DFT results

Formula & Space group & Case & Method & Remark & Result \\
\hline
PbZn$_2$CdSe$_2$Te$_2$ & Cm & - & r²SCAN & doubtful: this method may have relaxed the cell to another structure than the given one & wavenumber of the lowest-lying optical phonon at the Brillouin zone centre (negative if imaginary) 25.42 cm-1 \\
HfTi2Zr6Ag3 & Cmmm & - & PBEsol & - & formation energy -0.09 eV per atom \\
SnHf3O8 & Immm & - & PBEsol & - & formation energy -3.05 eV per atom \\
Ag$_2$HgSnS$_2$Te$_2$ & C2 & - & PBEsol & - & bulk elastic modulus 49 GPa \\
AgCd2AlTe4 & I-42m & +1.5% biaxial strain in the (001) plane & PBEsol & - & volume per atom 32.2 Å^3/atom \\
α-V$_2$O$_5$ & - & (100) biaxial strain, ε = -1.5% & r²SCAN & - & E$_{strain}$ 2.151 meV per atom; direction-averaged in-plane stress σ$_{ip}$ (positive for tension) -1.875 GPa \\
intermetallic Ti$_2$TaSn & Cmcm & - & MACE-MPA-0 (machine-learned potential) & - & wavenumber of the lowest-lying optical phonon at the Brillouin zone centre (negative if imaginary) 86.50 cm-1 \\
CsVCl6 & C2/m & - & N12-SX & - & theoretical minimum direct band gap 1.953 eV \\